Calculated properties

With r²SCAN+rVV10, we obtain for Th4Os2I3 (space group P-3m1) a magnetization M of 0.00 μB/atom.